BEEF-vdW run on BaSrH3 (space group Pm-3m) finished: magnetic moment = 0.0 μB/atom
r2SCAN+rVV10, averaged at 300 K run on Ag3GaTe2I2 (space group P-4m2) finished: ⟨mh*⟩ = 0.84 m₀
r2SCAN, of the electrons alone, at long wavelengths run on CaPb3F8 (space group Pm-3m) finished: index of refraction = 1.721, birefringence Δn = 0.000
r2SCAN+rVV10 run on Ba2SbTe2F3 (space group P3m1) finished: cell volume per atom = 26 A^3/atom
DFT-r2SCAN run on YNb7Zn2 (space group P4/mmm) finished: E_form = -0.1 eV atom⁻¹
DFT-r2SCAN run on CaYb2Ga2H2 (space group I4/mmm) finished: magnetic moment = 0.0 μB/atom
DFT-r2SCAN run on Hg3Sb2OF6 (space group C2) finished: energy relative to competing phases = 71 meV/atom
DFT-r2SCAN run on SrCuScSe3 (space group Cmcm) finished: average effective mass of the heavier carrier = 0.78 m₀
r2SCAN+rVV10 with independent particles and HSE06's gap run on K2TlAsS3 (space group P213), gap: HSE06, wavelength: 589, thickness: 500 finished: variation of the optical absorption onset with polarisation = 0.00 eV, optical absorption coefficient α at 589 nm = 0.00 per μm
DFT-r2SCAN run on CsAc2CuSeS3 (space group Cmcm) finished: E_form = -1.9 eV atom⁻¹
DFT-r2SCAN run on LiBa2CuAs2 (space group P-6m2) finished: effective hole mass mh* along the direction of largest mass = 15.79 m₀, hole density-of-states effective mass = 0.87 m₀, vertical energy spacing from the valence band edge to the next band below = 0.00 eV, closest approach in energy of the top valence band to the next lower band around the VBM = 0.00 eV, contrast between the preferred directions of electrons and holes = 1.7, average effective mass of the heavier carrier = 1.47 m₀
r2SCAN+rVV10 run on Li3SrNi3N3 (space group Pmm2) finished: theoretical bandgap = 0.0 eV
DFT-HSE06 run on BaInGeH (space group P3m1) finished: magnetic moment = 0.0 μB/atom
r2SCAN+rVV10 run on PbCuSeF (space group P4/nmm) finished: dn_avg/dP = -3.23 10⁻³ per GPa, maximum stress-optic coefficient = 35.8 per TPa, maximum acousto-optical figure of merit n⁶p²/(ρv³) for longitudinal sound waves = 23.48 10⁻¹⁵ s³/kg, maximum Brillouin figure of merit n⁷p²/(ρv) = 627.6 10⁻⁹ m² s/kg
DFT-r2SCAN run on BaAlSn (space group P3m1) finished: theoretical bandgap = 0.0 eV
HSE06, on the structure from r2SCAN+rVV10, of the electrons alone, at long wavelengths run on LiYF4 (space group I41/a) finished: HSE06 refractive index = 1.477, birefringence Δn calculated with HSE06 = 0.027; vs expt.: refractive index = 1.448 (at 1053 nm)